Computed values

Within r2SCAN+rVV10, the band of the O-H stretch of weakly hydrogen-bonded OH bonded to Si (the lower in wavenumber of 2 such; one mode per cell) at the reacting site before the step O-H* + Hf(MeCp)2Me(OMe) → O-Hf(MeCp)2Me* + MeOH on hydroxylated (101) face of α-cristobalite SiO2 with 4.9 OH nm⁻² present as single silanols (1.6 nm² cell) is found to have a mean bond distance of the stretching bonds of 0.968 Å, a k_∥ (Cartesian, interatomic, along the bond) of 47.1 eV/Å² and a length of the H···O hydrogen bond of 2.29 Å.